First-principles data

O7 S1 Sc4 Sr2 [C2/m, monoclinic] | r2SCAN | electron effective mass 0.83 mₑ
Ga1 P1 Se2 Te2 [P1, triclinic] | LDA (remark: doubtful: it relaxed to a cell whose proportions differ from the given one's by over 8%) | electron effective mass 0.61 mₑ
Ga1 In3 Se2 Te2 [Pm, monoclinic] | r²SCAN+D3(BJ) | electron effective mass 0.13 mₑ
Ga2 P4 Sr3 [C2/c, monoclinic] | SCAN+rVV10 | electron effective mass 0.39 mₑ